First-principles data

Crystal, Space group, System, Functional, Remark, Result
Pt4YBa, F-43m, -, r²SCAN, -, bulk elastic modulus 144 GPa
FeGa3, P42/mnm, +6.75% shear strain between [100] and [001], r²SCAN, -, effective mass of electrons 0.99 m₀
Bi2AsSe2, C2/m, at a pressure of 4 GPa, rev-vdW-DF2, -, atomic volume 25.5 Å^3/atom
Sr2ZrBiO6, P21/c, +0.75% uniaxial strain along [010], GGA-PBEsol, -, atomic volume 14.6 Å^3/atom
Cs2LiInCl6, Fm-3m, on the lattice of Cs2LiFeCl6, GW (G0W0 from r²SCAN), -, computed minimum direct energy gap 5.678 eV
AlSc3, Pm-3m, -, SevenNet-0 (machine-learned potential), -, atomic volume 21.7 Å^3/atom
C2H16B9N, P2_1, -, r²SCAN+D3(BJ), doubtful: the cell isn't fully relaxed, effective mass of electrons 1.81 m₀
Mo3TiSi8, Pm, -, r²SCAN, -, atomic volume 14.3 Å^3/atom